Simulation summary

LAK on r²SCAN geometries run on amorphous In-Ga-Zn-O (In:Ga:Zn = 2:1:2), Ga atom (with a share of the trapped electrons; neighbours O at 1.86, 1.86 and 1.88 Å; nearest metal Ga at 2.39 Å; 2.31 Å from the defect) at interstitial H (charge -1; as a hydroxyl; nearest metals Ga at 2.3 Å, Ga at 2.5 Å, Ga at 2.6 Å, Zn at 2.6 Å and In at 2.6 Å) (remark: such values missed their lab check; a learned potential made the glass; metals trap two of the electrons, and in HSE06 such forms are almost never as stable as charge +1; includes a lasting rearrangement of the glass) finished: ⁷¹Ga quadrupolar coupling constant C_Q = -20.9 MHz, asymmetry parameter η of the electric field gradient tensor = 0.11
PBEsol run on aluminum-doped Hf0.75Zr0.25O2, monoclinic P21/c polymorph, 6.25% cation-site substitution, 1.56% of O sites vacant as compensation, zero stress, one Hf23Zr7Al2O63 special quasirandom structure (SQS) (remark: not checked against measurements) finished: short lattice constant of the pseudocubic cell = 5.102 angstrom, middle pseudocubic lattice parameter = 5.145 angstrom, longest pseudocubic lattice parameter = 5.277 angstrom
PBEsol on HSE06 geometries run on ordered Hf0.5Zr0.5O2 (Pc), carbon-on-oxygen substitution next to a silicon-on-hafnium substitution, polar orthorhombic phase, Hf and Zr in alternate (001) planes, charge +1, spin 1/2, on the O site with 2 Hf and 1 Zr at a mean 2.11 Å, about C1 symmetry, nucleus: O with 2 Zr at 2.02 to 2.16 Å and 1 Hf at 2.08 Å, 2.78 Å from the atom with the most spin finished: a_iso(¹⁷O) = -8.18 MHz, ¹⁷O anisotropic HFCC A_aniso (A∥ = A_iso + 2A_aniso) = -4.09 MHz, ¹⁷O NQCC = 1.28 MHz, Voronoi atomic spin population ρ = 0.028 electrons
rev-vdW-DF2 run on reaction of adsorbed N2H4 with adsorbed F to give adsorbed NH2NH and adsorbed HF on Ir(111) pre-covered with 7.8 F atoms per nm², supercell area of 1.03 nm² (remark: this method missed its lab check on clean surfaces' barriers; a lower minimum lies just before the saddle) finished: barrier height from the separately adsorbed reactants = 0.65 eV
r2SCAN run on magnesium monoxide (MgO), titanium-on-magnesium substitution next to a missing magnesium atom, charge 0, atom: O with 1 Ti at 2.00 Å and 5 Mg at 2.14 to 2.25 Å, 2.0 Å from the defect finished: ground-state partial charge on oxygen from Bader analysis = -1.54 e, shift in the QTAIM atomic charge of O from its value in the defect-free crystal = 0.13 e
r²SCAN+rVV10 run on MoO2Cl2 adsorbed on AlN(10-10), with one F on each top Al and one H on each top N, coverage 1.08 per nm², intact finished: shortest Mo_ads–F_surf bond distance = 2.43 angstrom, shortest N-H···Cl hydrogen bond length, from surface H to acceptor Cl = 2.46 angstrom, largest Δd(Mo-Cl) on adsorption = 0.102 angstrom, largest Δd(Mo-O) on adsorption = -0.007 angstrom
rev-vdW-DF2 run on adsorbed SiH2I2 on the silicon-terminated (10-12) surface of NbSi2 already bearing 7.8 CH3 per square nanometer, supercell area of 1.53 nm² (remark: this method missed its lab check on clean surfaces; the surface itself rearranges; an adsorbed state may be short-lived; it may split as it lands; may include a further rebuilding of the surface) finished: adsorption energy, with more negative values meaning stronger binding = -0.39 eV
r2SCAN run on zinc monoxide (ZnO), silver-on-zinc substitution next to a missing oxygen atom, minimum-energy configuration at every charge state (remark: not checked against measurements) finished: ε(+1/−1) − E_v = 0.60 eV, pressure coefficient of the energy separation from the VBM up to the (+1/-1) level = -42 meV/GPa, pressure coefficient of the energy separation from the (+1/-1) level up to the CBM = 52 meV/GPa
r2SCAN run on ZnSe:Cl (F-43m, N_Cl = 6.9×10²⁰ cm⁻³, 3.12% of Se sites), neutral dopants in a periodic supercell, undoped r2SCAN lattice parameters, without SOC (remark: not checked against measurements) finished: theoretical forbidden energy gap of the dopant-free host = 1.851 eV
DD-RSH-CAM run on cubic ordered AlSb0.125As0.875 (F-43m), oxygen-on-antimony substitution, ordered phase of the alloy (remark: this method missed its lab check) finished: upper limit of the stable charge-state range = 1 e, lowest stable net charge = -1 e
r²SCAN+rVV10 run on low-cristobalite SiO2(101) (single-silanol coverage: 4.9 nm⁻²), band of the symmetric C-H stretch of CH3 bonded to C (2 modes per cell) at the reacting site after the step O-H* + Hf(MeCp)2Me(OMe) → O-Hf(MeCp)2Me* + MeOH, 1.6 nm² surface cell (remark: not checked against measurements; the product may have lower forms) finished: IR intensity per cell with the field normal to the surface = 0.4 km/mol
HSE06-D3(BJ)//r²SCAN+rVV10 run on silicon (100) surface in the 2×1 reconstruction with one hydrogen atom at each end of every dimer, etch step (*Si)2(*SiH)SiH + CF3(g) → (*Si)2(*SiH)Si• + CHF3(g) (CF3• taking H), cell area 1.18 nm² (remark: not checked against measurements) finished: adsorption energy of the pre-reaction complex (negative if exothermic) = -0.14 eV, energy of reaction for infinitely separated reactants and products = -1.25 eV, E(adsorbed products) − E(separated reactants) = -1.41 eV, E_des of the gaseous product = 0.17 eV